DFT (r2SCAN) run on a-ZrO2 with a crystalline W3Ag metal gate, interfacial oxygen 4.5 nm⁻² (remark: a learned potential made the glass) finished: workfunction of the detached gate metal = 5.433 eV, rigid work of separation = 2.640 J m-2
DFT (r2SCAN) run on a-Al2O3 with a crystalline ScTa metal gate, interfacial oxygen 2 nm⁻² (remark: a learned potential made the glass) finished: workfunction of the detached gate metal = 3.182 eV, rigid work of separation = 3.761 J m-2
DFT (r2SCAN) run on a-HfO2 with a NiOs metal gate (remark: a learned potential made the glass) finished: workfunction of the detached gate metal = 4.479 eV, rigid work of separation = 2.087 J m-2
DFT (r2SCAN) run on a-ZrO2 with a crystalline TaWC2 metal gate, interfacial oxygen 7 nm⁻² (remark: a learned potential made the glass) finished: workfunction of the detached gate metal = 5.478 eV
DFT (r2SCAN) run on a-HfO2 with a Pb3Al metal gate (remark: a learned potential made the glass) finished: workfunction of the detached gate metal = 3.994 eV, rigid work of separation = 0.838 J m-2
DFT (r2SCAN) run on AlLu on amorphous Al2O3 (remark: a learned potential made the glass) finished: workfunction of the detached gate metal = 3.065 eV, rigid work of separation = 2.749 J m-2
DFT (r2SCAN) run on crystalline NbRu on amorphous Al2O3 with 2 O/nm² between them (remark: a learned potential made the glass) finished: workfunction of the detached gate metal = 4.397 eV, rigid work of separation = 2.889 J m-2
DFT (r2SCAN) run on a-Al2O3 with a NiSb metal gate (remark: a learned potential made the glass) finished: workfunction of the detached gate metal = 4.529 eV, rigid work of separation = 0.116 J m-2
DFT (r2SCAN) run on a-Al2O3 with a crystalline Pd metal gate (remark: a learned potential made the glass) finished: workfunction of the detached gate metal = 5.143 eV, rigid work of separation = 0.981 J m-2
DFT (r2SCAN) run on a-Al2O3 with a crystalline NbTi metal gate (remark: a learned potential made the glass) finished: workfunction of the detached gate metal = 4.306 eV, rigid work of separation = 3.796 J m-2
DFT (r2SCAN) run on Mn3Co on amorphous Al2O3 (remark: a learned potential made the glass) finished: workfunction of the detached gate metal = 4.356 eV, rigid work of separation = 2.074 J m-2
DFT (r2SCAN) run on a-ZrO2 with a SrW metal gate (remark: a learned potential made the glass) finished: workfunction of the detached gate metal = 2.778 eV, rigid work of separation = 3.003 J m-2
DFT (r2SCAN) run on a-ZrO2 with a largely disordered Cd metal gate, interfacial oxygen 2 nm⁻² (remark: a learned potential made the glass) finished: workfunction of the detached gate metal = 4.871 eV, rigid work of separation = 2.218 J m-2
DFT (r2SCAN) run on W3Sr on amorphous HfO2 (remark: a learned potential made the glass) finished: workfunction of the detached gate metal = 2.654 eV, rigid work of separation = 2.192 J m-2
DFT (r2SCAN) run on a-HfSiO4 with a crystalline ZrAlC2 metal gate (remark: a learned potential made the glass) finished: workfunction of the detached gate metal = 3.910 eV, rigid work of separation = 2.303 J m-2
DFT (r2SCAN) run on a-Al2O3 with a largely disordered Pb3Cd metal gate, interfacial oxygen 2 nm⁻² (remark: a learned potential made the glass) finished: workfunction of the detached gate metal = 4.659 eV, rigid work of separation = 1.932 J m-2
DFT (r2SCAN) run on W3Zr on amorphous Al2O3 (remark: a learned potential made the glass) finished: workfunction of the detached gate metal = 3.562 eV, rigid work of separation = 2.929 J m-2
DFT (r2SCAN) run on a-ZrO2 with a crystalline MoAlC2 metal gate, interfacial oxygen 7 nm⁻² (remark: a learned potential made the glass) finished: workfunction of the detached gate metal = 5.316 eV
DFT (r2SCAN) run on a-HfO2 with a BiTl metal gate (remark: a learned potential made the glass) finished: workfunction of the detached gate metal = 3.572 eV, rigid work of separation = 0.319 J m-2
DFT (r2SCAN) run on AlV on amorphous HfO2 (remark: a learned potential made the glass) finished: workfunction of the detached gate metal = 4.094 eV, rigid work of separation = 2.010 J m-2
DFT (r2SCAN) run on a-Al2O3 with a Zr3Co metal gate (remark: a learned potential made the glass) finished: workfunction of the detached gate metal = 3.347 eV, rigid work of separation = 3.533 J m-2
DFT (r2SCAN) run on a-HfO2 with a crystalline MoTaN2 metal gate, interfacial oxygen 7 nm⁻² (remark: a learned potential made the glass) finished: workfunction of the detached gate metal = 6.613 eV
DFT (r2SCAN) run on a-Al2O3 with a crystalline MoVN2 metal gate (remark: a learned potential made the glass) finished: workfunction of the detached gate metal = 3.583 eV, rigid work of separation = 1.437 J m-2
DFT (r2SCAN) run on crystalline HfWN2 on amorphous Al2O3 with 2 O/nm² between them (remark: a learned potential made the glass) finished: workfunction of the detached gate metal = 4.818 eV, rigid work of separation = 3.799 J m-2